At the B2GP-PLYP-D3(BJ)//ωB97X-D3(BJ) level, Cl⁺ fragment ion production via e⁻ + SiHFClI → SiHFI + Cl⁺ + 2e⁻ in the gas phase (remark: not checked against measurements) shows a 0 K thermochemical threshold energy of 17.55 eV.
According to PBE0-D3(BJ)//ωB97X-D3(BJ), the gas-phase dissociative ionization e⁻ + ZnEt(tBu) → ZnEt⁺ + tBu + 2 e⁻ (remark: not checked against measurements) has a 0 K thermochemical threshold energy of 9.28 eV.
According to CCSD(T)//ωB97X-D3(BJ), the gas-phase dissociative ionization e⁻ + SiMe3I → SiMe2I + CH3⁺ + 2 e⁻ (remark: not checked against measurements) has a 0 K thermochemical threshold energy of 13.68 eV.
At the B2GP-PLYP-D3(BJ)//ωB97X-D3(BJ) level, the electron-impact fragmentation of SnH₂(NH₂)₂ gas into the positive ion SnH₂(NH₂)⁺ and the negative ion NH₂⁻ (remark: not checked against measurements) shows a 0 K thermochemical threshold energy of 9.34 eV.
At the B2GP-PLYP-D3(BJ)//ωB97X-D3(BJ) level, the gas-phase ion-pair formation e⁻ + FeOCl2 → FeCl2⁺ + O⁻ + e⁻ (remark: not checked against measurements; spin-contaminated) shows a 0 K thermochemical threshold energy of 10.20 eV.
At the PBE0-D3(BJ)//ωB97X-D3(BJ) level, the gas-phase dissociative ionization e⁻ + Pd(allyl)H → Pd(allyl)⁺ + H + 2 e⁻ (remark: not checked against measurements) shows a 0 K thermochemical threshold energy of 9.01 eV.
At the B2GP-PLYP-D3(BJ)//ωB97X-D3(BJ) level, the CrOBr⁻ + Br dissociation channel of electron attachment to an isolated CrOBr₂ molecule (remark: not checked against measurements; spin-contaminated) shows a 0 K thermochemical threshold energy of 1.25 eV.
At the B2GP-PLYP-D3(BJ)//ωB97X-D3(BJ) level, the gas-phase dissociative electron attachment e⁻ + InMe3(PMe3) → InMe2(PMe3)⁻ + CH3 (remark: not checked against measurements) shows a 0 K thermochemical threshold energy of 1.96 eV.